1. Zn at the Σ5 (310)[001] symmetric tilt grain boundary in fcc Ir, 1.07 solute atoms per nm²: RPBE (remark: the same calculation in r2SCAN missed its lab check) solute segregation energy from its most stable site in bulk Ir to the most favourable segregation site (negative for exothermic segregation) -0.38 eV